DFT results

VCoO4 in Cmmm by CHGNet 0.3.0 (machine-learned potential) => cell volume per atom 10.0 Å3/atom
Al12MoCrTi2 in P4/mmm, +1.5% [100] uniaxial strain by r²SCAN => density of electronic states g(E) within roughly 0.4 eV on either side of the Fermi level 0.318 states/eV per atom, spin polarization around the Fermi energy -12.94 %, largest local magnetic moment (spin contribution) 2.710 Bohr magnetons